Ti$_2$GaN (R$\bar{3}$m) by DFT (r2SCAN) (remark: without LO-TO splitting) => highest Γ-point phonon frequency 597 cm⁻¹
K$_2$NaBi (P6$_3$/mmc) by hybrid DFT (HSE06) (remark: without LO-TO splitting) => highest Γ-point phonon frequency 146 cm⁻¹
CuAl2-type In$_2$Cu by DFT (PBEsol) (remark: without LO-TO splitting) => highest Γ-point phonon frequency 172 cm⁻¹
pyrite-type MgO$_2$, (001) plane strained biaxially by -3% by DFT (PBEsol) (remark: without LO-TO splitting) => highest Γ-point phonon frequency 925 cm⁻¹
NiGe (P6$_3$/mmc) by DFT-LDA (remark: without LO-TO splitting) => highest Γ-point phonon frequency 329 cm⁻¹
K$_2$GaH$_5$ (P4/mmm) by SevenNet-0 (machine-learned potential) (remark: without LO-TO splitting) => highest Γ-point phonon frequency 1423 cm⁻¹
FeNbF$_6$ (Fm$\bar{3}$m), (001) plane strained biaxially by +0.5% by DFT (r2SCAN) (remark: doubtful: the run may have ended in a false, metastable or unconverged electronic or spin state; without LO-TO splitting) => highest Γ-point phonon frequency 570 cm⁻¹
La$_2$Ir$_2$Ni (Immm) by DFT (r2SCAN) (remark: without LO-TO splitting) => highest Γ-point phonon frequency 234 cm⁻¹